HCOOH/Si(100)-p(2×2), clean surface with buckled dimers, coverage 0.85 per nm², intact
functional: rev-vdW-DF2//r2SCAN+rVV10
remark: the same calculation in r2SCAN+rVV10 missed its lab check; at best metastable, as a reacted form is lower in r2SCAN+rVV10
adsorption energy, negative when adsorption is favourable: -1.41 eV